When the reaction Ru(EtCp)2 → C14H17Ru* + H* (by C-H scission; Ru(EtCp)2 = bis(ethylcyclopentadienyl)ruthenium) at a full inhibitor layer of butanethiol (bound by BuSH → C4H9S* + ½ H2; 6.1 per nm²) on Cu (111), bare (1.48 nm² surface unit cell) is calculated with optB88-vdW//r2SCAN+rVV10 (remark: not checked against measurements; a surface atom is drawn up, over an unknown barrier; from a constrained structure, not a true saddle), the transition-state energy (relative to the separated reactants) is 2.58 eV, the activation barrier (from the adsorbed state) is 3.23 eV and the shift of the transition-state energy by the inhibitor (inhibited less uninhibited surface, each at its best site) is 2.41 eV.

When the point defect Ru_B in zinc-blende BP [F-43m] (charge state +1) is calculated with DFT-r2SCAN, the distance from Ru to P (the 4 nearest P) is 2.18 Å and the stretching force constant between Ru and P (the 4 nearest P) is 17.0 eV/Å².

When polar orthorhombic Hf0.5Zr0.5O2 (space group 29) with cation-site Nd at 18.8% and compensating O vacancies on 4.69% of the O sublattice (zero pressure, one Hf13Zr13Nd6O61 SQS) is calculated with DFT-r2SCAN (remark: not checked against measurements; the polar phase is strongly distorted), the mean optical permittivity is 4.72.

When the point defect P_Al in corundum (Al2O3) (total magnetic moment 0 μB for q = 0 and 1 μB for q = -1) is calculated with DD-r2SCAN (remark: such values missed their lab check), the vertical photoionization energy (electron release from charge -1) is 5.67 eV and the vertical emission energy if radiative (hole capture at charge -1) is 4.48 eV.

When CH3NHCH2CH2 on Ni/Si-terminated NiSi(111) is calculated with r2SCAN+rVV10//rev-vdW-DF2 (remark: the same calculation in rev-vdW-DF2 missed its lab check), the formation energy (against CH4(g), NH3(g) and H2(g)) is 1.05 eV.

We ran DFT-r2SCAN on the point defect In_Ga in GaN (zero net charge) and found that its on-site force constant of In (softest direction) is 18.5 eV/Å², its on-site force constant of In (intermediate direction) is 19.5 eV/Å² and its on-site force constant of In (stiffest direction) is 19.5 eV/Å².

We ran rev-vdW-DF2 on Pt substituting for one Si atom at a depth of 0.5 Å in Si/Ti-terminated C54-TiSi2(131) (lattice constants ordered a < b < c) (remark: this method missed its lab check on pure metals) and found that its substitution energy (Pt taken from solid Pt, Si returned to solid Si) is -0.44 eV and its segregation energy (from the like site 4.6 Å deep, negative if this site is favored) is -1.19 eV.

We ran LAK + Landauer transport on the asymmetric 43.2° grain boundary (5 -8 4)/(-10 -2 1) (Σ35) in L12 Zr3Al (remark: the same calculation in r2SCAN missed its lab check on pure metals' clean boundaries) and found that its specific resistance is 3.03 fΩ m², its mean electron reflection probability (incident from the (5 -8 4) grain) is 60.7 %, its mean electron reflection probability (incident from the (-10 -2 1) grain) is 61.7 % and its Landauer conductance per area is 0.2021 ×10¹⁵ S/m².

We ran HISS on a substitutional nitrogen impurity (N_O) in an amorphous oxide of Ga and Zn in the atomic ratio 2:1 (for E_F at the conduction band minimum and ½N2 and ½O2 reservoirs, at the oxygen site formerly bound to gallium at 1.84 and 1.88 Å and zinc at 1.96 Å) (remark: a learned potential made the glass; not checked against measurements, and a related check on crystals missed; one site in one model) and found that its formation energy (charge +1) is 6.92 eV and its formation energy (charge -1) is 2.89 eV.

We ran r2SCAN ΔSCF on an O atom (of a hydroxyl; neighbours Ga at 1.97 Å (which has 4 O), In at 2.19 Å (6 O); H at 0.969 Å; 0.97 Å from the defect) at interstitial H (charge -1; as a hydroxyl; nearest metals Ga at 2.4 Å, Ga at 2.5 Å, Zn at 2.5 Å, Ga at 2.8 Å and In at 2.8 Å) in amorphous phase of InGaZnO4 (3 K/ps quench) (remark: a learned potential made the glass; the structure isn't a minimum in HSE06; metals trap two of the electrons, and in HSE06 such forms are almost never as stable as charge +1; includes a lasting rearrangement of the glass; without the cell's charged background, about 0.2 eV higher per unit of positive charge) and found that its core-level O 1s binding-energy shift (relative to its element's mean in the defect-free film) is 0.94 eV.

When Ga substituting for one Al atom at a depth of 5.5 Å in Al-terminated γ-TiAl(110) (hkl relative to the axes of the 4-atom unit cell) is calculated with r2SCAN+rVV10 on rescaled rev-vdW-DF2 geometries (remark: the same calculation in rev-vdW-DF2 missed its lab check on pure metals; the slab may have a lower magnetic state), the substitution energy (Ga taken from gaseous GaH3 minus 3/2 H2, Al returned to solid Al) is -1.75 eV.

When a vacancy of Si next to interstitial Li in diamond cubic Si [Fd-3m] (charge +1, spin 1, about Cs symmetry, nucleus: Si with 3 Si at 2.31 to 2.35 Å and 1 Li at 2.46 Å, with the most spin, mean of 2 alike) is calculated with PBEsol on HSE06 geometries (remark: the isotropic part lacks core polarization), the isotropic ²⁹Si hyperfine coupling a is -31.2 MHz and the axial ²⁹Si hyperfine coupling b (A∥ = a + 2b) is -16.7 MHz.

We ran ωB97M-V//ωB97X-D3(BJ) on the gas-phase dissociation SeMeCl⁻ → SeMe⁻ + Cl (remark: not checked against measurements) and found that its dissociation energy at 0 K is 2.39 eV.

When the gas-phase ion-pair formation e⁻ + MoCl5(NCO) → MoCl4(NCO)⁺ + Cl⁻ + e⁻ is calculated with r2SCAN-D4//ωB97X-D3(BJ) (remark: not checked against measurements), the thermochemical threshold energy at 0 K is 6.80 eV.

When gaseous B(CF3)Cl2⁺ (doublet, cation of: dichloro(trifluoromethyl)borane) is calculated with ωB97X-D3(BJ), the zero-point energy is 0.561 eV, the lowest harmonic wavenumber is 17 cm-1 and the highest harmonic wavenumber is 1410 cm-1.

We ran DFT-PBEsol on rs-GaN with 25 cation% Sc (zero pressure, one Ga36Sc12N48 SQS) (remark: the same calculation in r2SCAN+rVV10 missed its lab check) and found that its energy relative to the wurtzite phase is 433.3 meV per formula unit.

We ran ωB97M-V//ωB97X-D3(BJ) on gaseous CHClBrI (name: bromochloroiodomethane) and found that its I 5p share of the orbital emptied by vertical ionization is 83 %, its Br 4p share of the orbital emptied by vertical ionization is 14 % and its root-mean-square radius of the orbital emptied by vertical ionization is 1.9 Å.

When reacted MeCHO (inserted into a surface Si-N bond) on amorphous Si3N4 with 4.3 NH2 and 4.3 NH per nm² (coverage 0.86 per nm²) is calculated with r2SCAN on r2SCAN+rVV10 geometries (remark: one small patch, and a learned potential made the glass; the surface is metastable, as it has a lower form; other products may be lower), the shift of the vacuum level by the adsorbate (relative to the adsorbate-free surface) is 0.16 eV.

When the point defect Co_Hf in baddeleyite-type HfO2 (charge-state-specific ground-state geometry) is calculated with DD-r2SCAN (remark: not checked against measurements), the transition level above valence band (-1/-2) is 2.59 eV, the pressure coefficient of the transition level's height above the valence band (-1/-2) is 31 meV/GPa and the pressure coefficient of the transition level's depth below the conduction band (-1/-2) is -23 meV/GPa.

When an S atom (in CH3S; bonded to C, and to 3 Ru of the surface) of reacted MeSH (split into CH3S (on Ru) and H (on Ru)) on bare (0001)-oriented ruthenium surface (at a coverage of 0.99/nm²) is calculated with r2SCAN ΔSCF on r2SCAN+rVV10 geometries (remark: its lab check passed, but had no case like this; other products may be lower), the core-level S 2p3/2 binding energy (from the Fermi level, calibrated to one measured line) is 162.88 eV.

When an Al atom (bonded to 3 Cl, and to Al of the surface) of intact adsorbed AlCl3 on bare Al(111) (coverage 0.91 per nm²) is calculated with r2SCAN+rVV10, the shortest bond length Al-Cl is 2.11 Å, the longest bond length Al-Cl is 2.24 Å, the bond length Al-Al (to the surface) is 2.59 Å and the height above the adsorbate-free surface's top heavy atom is 2.6 Å.

When an adlayer of atomic Mo on Mo/N-terminated β-Mo2N(001) (1.08 nm² surface supercell) is calculated with RPBE//rev-vdW-DF2 (remark: not checked against measurements; lies above a mixture of thinner and denser layers in rev-vdW-DF2), the mean formation energy per adsorbate (3.7 per nm², against Mo(s)) is 1.36 eV, the mean formation energy per adsorbate (5.6 per nm², against Mo(s)) is 1.16 eV, the mean formation energy per adsorbate (13.0 per nm², against Mo(s)) is 0.87 eV and the mean formation energy per adsorbate (16.7 per nm², against Mo(s)) is 0.63 eV.

When the aqueous equilibrium [Ce(H2O)8]³⁺ + C4H4O6²⁻ ⇌ [Ce(C4H4O6)(H2O)6]⁺ + 2 H2O (ligand, in any protonation state: L-tartrate) is calculated with r2SCAN-D4/SMD//B3LYP-D4 with no outer waters (remark: the same calculation in ωB97M-V/SMD missed its lab check; the method's mean absolute error on like measurements is 8.8 log units; Ce's f orbital was held fixed, which can move it by several kJ/mol), the log10 of the binding constant at 25 °C is 11.8.

We ran rev-vdW-DF2 on r2SCAN+rVV10 geometries on one Xe atom in hydrogenated amorphous silicon carbonitride (a-SiCN:H, 39 at.% H, Si36N22C28H54 cell) (at the bottleneck of one simulation cell, centered 0.98 Å from the nearest atom of the unperturbed glass, shortest guest–host contact Xe···H 2.59 Å) (remark: not checked against measurements; the glass is a bond-switching model) and found that its barrier to permeation (highest point of the easiest path through the glass, relative to the free gas) is 1.38 eV and its barrier to diffusion (highest point of the easiest path through the glass, relative to the lowest site) is 1.41 eV.